{"formula": "SrIrZn", "sg": "Imma", "xc": "revTPSS", "remark": "doubtful: it includes the strain energy of another functional's geometry", "E_form [eV/atom]": -0.2}
{"formula": "BeIn₂SnAs₂P₂", "sg": "C2", "case": "at p = 1 GPa", "xc": "r²SCAN", "theoretical Eg [eV]": 1.0}
{"formula": "PbB2ZrS5O", "sg": "P1", "xc": "r²SCAN", "remark": "doubtful", "direction-averaged hole mass mh (harmonic mean) [m_e]": 0.912}
{"formula": "Hf₂SnS₄Se₂", "sg": "P-3m1", "xc": "SCAN+rVV10", "atomic volume [Å³/atom]": 24}
{"formula": "Co₂TaSi₂", "sg": "I4/mmm", "xc": "PBEsol", "remark": "without LO-TO splitting", "highest phonon wavenumber at q = 0 (without LO–TO splitting) [cm-1]": 578}
{"formula": "Mg3Nb2O8", "sg": "C2/m", "case": "-3% uniaxial strain along [001]", "xc": "r²SCAN", "softest optical mode frequency at q = 0 (negative if unstable) [cm-1]": 124.8}
{"formula": "ordered AuSI₀.₅Br₀.₅", "sg": "P1", "xc": "optB88-vdW", "atomic volume [Å³/atom]": 28}
{"formula": "CdHgZn3S5", "sg": "R3m", "xc": "Stillinger-Weber (force field)", "C44 [GPa]": 25.45, "VRH Poisson's ratio": 0.333, "longitudinal acoustic velocity (polycrystalline average) [km/s]": 4.971, "vt (polycrystal) [km/s]": 2.490, "elastic-constant Debye temperature TD [K]": 297.9}
{"formula": "Ga₂Al₂As₃Bi", "sg": "Cmm2", "xc": "PET-OMAD-S (machine-learned potential)", "bulk modulus B0 [GPa]": 56}
{"formula": "Ti₃Co₂Ni₃", "sg": "P-62m", "xc": "PET-OMat-S (machine-learned potential)", "isotropic shear modulus μ (Hill approximation) [GPa]": 51.29, "E_Hill [GPa]": 139.4, "C11 [GPa]": 241.7, "C12 [GPa]": 137.8, "C13 [GPa]": 132.7, "C33 [GPa]": 198.2}
{"formula": "Hf₂PdN", "sg": "R-3m", "xc": "PET-OMat-S (machine-learned potential)", "atomic volume [Å³/atom]": 15}
{"formula": "Al₃CuNi₂", "sg": "Imma", "xc": "PBEsol", "E_form [eV/atom]": -0.4}
{"formula": "RaCd₂Sb₂", "sg": "P-3m1", "xc": "PBEsol", "density of states N(E) averaged over approximately EF ± 0.2 eV [states/eV per atom]": 0.046, "isotropic shear modulus μ (Hill approximation) [GPa]": 14.20, "E_Hill [GPa]": 38.15, "C11 [GPa]": 73.85, "C12 [GPa]": 26.14, "C13 [GPa]": 24.73}
{"formula": "LaNiGa3", "sg": "I-4m2", "xc": "SevenNet-l3i5 (machine-learned potential)", "atomic volume [Å³/atom]": 19}
{"formula": "ordered AlAs₀.₈Sb₀.₂", "sg": "Imm2", "xc": "GFN1-xTB (tight binding)", "atomic volume [Å³/atom]": 22}
{"formula": "MgO (magnesia)", "sg": "Fm-3m", "case": "uniaxial strain ε = +1% along [001]", "xc": "WC", "theoretical lowest direct band-gap energy E_dir [eV]": 4.519, "observed": "unstrained MgO (Fm-3m): band gap 7.8 eV (direct)"}